Simulation summary

At the AM05 level, Ga3PAs2 (space group P3m1) shows a hole mass (harmonic mean over directions) of 0.112 m_e.
According to PBE, HfSiO4 (space group Cmmm) (+4.5% shear strain between [010] and [100]) has a hole mass (harmonic mean over directions) of 1.963 m_e, an energy relative to the unstrained cell of 4.681 meV/atom and a shear stress of 3.222 GPa.
At the LDA+U level, rhodochrosite (MnCO3) (space group R-3c) (-1% biaxial strain in the (10-10) plane) (remark: doubtful) shows a hole mass (harmonic mean over directions) of 2.144 m_e.
At the r2SCAN level, Cd$_5$PbS$_6$ (space group Cm) (remark: doubtful) shows a hole mass (harmonic mean over directions) of 1.502 m_e.
According to PBE, Y2TaNbO8 (space group P2) (+3% uniaxial strain along [010], other dimensions held) has a hole mass (harmonic mean over directions) of 2.165 m_e, an energy relative to the unstrained cell of 4.437 meV/atom and a uniaxial stress, positive in tension of 3.843 GPa.
At the PBEsol level, Y$_2$Ni$_2$BiSb (space group R3m) (remark: doubtful: the gap is so narrow that the bands may be inverted) shows a hole mass (harmonic mean over directions) of 0.228 m_e.
At the LDA level, Na$_3$TaNb$_2$O$_9$ (space group Amm2) (remark: doubtful) shows a hole mass (harmonic mean over directions) of 1.552 m_e.
At the LDA level, ordered In$_{0.5}$Ga$_{0.5}$S (space group P$\bar{6}$m2) shows a hole mass (harmonic mean over directions) of 0.305 m_e.
According to GLLB-SC, ZnAl$_2$S$_4$ (space group Fd$\bar{3}$m) has a hole mass (harmonic mean over directions) of 0.660 m_e.
According to r2SCAN, Ga$_2$AlPAs$_2$ (space group P3m1) (under biaxial strain of +0.75% in the (11$\bar{2}$0) plane) has a hole mass (harmonic mean over directions) of 0.186 m_e, an energy relative to the unstrained cell of 1.316 meV/atom and a mean in-plane stress, positive in tension of 1.269 GPa.
According to LDA, an atomically thin sheet of NbOI$_2$ (remark: doubtful) has a hole mass (harmonic mean over directions) of 1.710 m_e.
At the LDA level, Al$_4$PAs$_2$Sb (space group Pm) shows a hole mass (harmonic mean over directions) of 0.359 m_e.
At the PBE+D4 level, cubic perovskite LaAlO$_3$ (+1.5% uniaxial strain parallel to [110]) (remark: doubtful) shows a hole mass (harmonic mean over directions) of 0.916 m_e.
According to GLLB-SC, SnSiO4 (space group Pmma) (at 6 GPa) (remark: doubtful) has a hole mass (harmonic mean over directions) of 1.606 m_e.
At the GLLB-SC level, ordered ZrBr$_{2.5}$Cl$_{1.5}$ (space group P1) (remark: doubtful) shows a hole mass (harmonic mean over directions) of 1.743 m_e.
According to PBEsol, Cd$_3$SSe$_2$ (space group Cm) (-1.5% [001] uniaxial strain, lateral dimensions fixed) has a hole mass (harmonic mean over directions) of 0.241 m_e, an energy relative to the unstrained cell of 1.964 meV/atom and a uniaxial stress, positive in tension of -1.299 GPa.
At the PBEsol level, Na3K2F5 (space group R-3m) (remark: doubtful) shows a hole mass (harmonic mean over directions) of 2.857 m_e.
At the r2SCAN level, Ge$_2$ScSbTe$_5$ (space group Cm) shows a hole mass (harmonic mean over directions) of 0.192 m_e.
At the vdW-DF level, RbK₂Mn₂F₇ (space group I4/mmm) (ε_biax = +1% in the (001) plane) (remark: not the ground state; doubtful) shows a hole mass (harmonic mean over directions) of 1.332 m_e.
According to PBEsol+U, MgCd$_3$Zn$_2$O$_6$ (space group Cm) has a hole mass (harmonic mean over directions) of 0.349 m_e.
At the PBE level, Ba$_2$SnTiO$_6$ (space group P4/mmm) (fixed Pb$_2$SnTiO$_6$ cell) (remark: doubtful) shows a hole mass (harmonic mean over directions) of 1.113 m_e.
According to optB88-vdW, TaNbO$_5$ (space group P2/m) (under biaxial strain of +2.4% in the (001) plane, other dimensions fixed) (remark: doubtful) has a hole mass (harmonic mean over directions) of 4.707 m_e.
At the LDA level, ordered Ga$_{0.5}$Al$_{0.5}$Sb (space group Ima2) shows a hole mass (harmonic mean over directions) of 0.086 m_e and an energy relative to the P-4m2 order of -0.397 meV/atom.
According to GLLB-SC, TiCl4 (space group P2/c) (on the lattice of HfCl4) (remark: doubtful) has a hole mass (harmonic mean over directions) of 2.314 m_e.